Computed values

GGA-PBEsol run on SrNi4O8 (space group R-3m, #166), substitutional S on the O site (site 2 of 2), 1 out of 16 (remark: doubtful: the cells may differ in a second way, such as a distortion that only some of them made, so their differences needn't come from the stated change) finished: mean density of states in a window of roughly ±0.4 eV centred on E_F = 0.619 states/eV per atom, spin polarization near E_F = 38.26 %, total spin moment per cell = 3.433 μ_B, maximum local spin moment = 1.012 μ_B
GGA-PBEsol run on MgCrO3(0001) surface (space group R-3, #148), 9.1 Å thick film finished: mean density of states in a window of roughly ±0.2 eV centred on E_F = 0.484 states/eV per atom, spin polarization near E_F = 100 %, maximum local spin moment = 2.001 μ_B
GGA-PBEsol run on NiTl2OsO6 (space group Fm-3m, #225), neutral O monovacancy, calculated in a cell of 40 atoms (remark: not the ground state; doubtful: the moment doesn't fit the electron count, so bands are partly filled on this k-mesh) finished: total spin moment per cell = 5.899 μ_B, maximum local spin moment = 1.567 μ_B
HSE06 run on SrCa3Mg (space group Pm-3m), Zn substituting for Mg, 1 in 6 finished: substitution energy = 0.00 eV
SevenNet-0 (machine-learned potential) run on Fe6Ga4Si5Ge3 (space group Amm2, #38) finished: bulk modulus B_0 = 132 GPa
r²SCAN run on Mg2AgGa8 (space group Cmmm, #65), substitutional Ge on the Ga site (site 3 of 3), 1 out of 24 finished: cell parameter a = 5.790 Å, b = 5.815 Å, cell length c = 11.98 Å, ⟨d_NN⟩ (dopant site, 10-fold coordination) = 2.872 Å, change in cell volume per atom = 0.397 %
r²SCAN run on InGa4As3Sb2 (space group R3m), Ge substituting for Ga (next to 3 As and 1 Sb), 1 in 12 finished: mean density of states in a window of roughly ±0.4 eV centred on E_F = 0.098 states/eV per atom
vdW-DF2 run on Hf2VS2Se4 (space group Cm), sheet, 2 layers finished: vacuum work function = 5.94 eV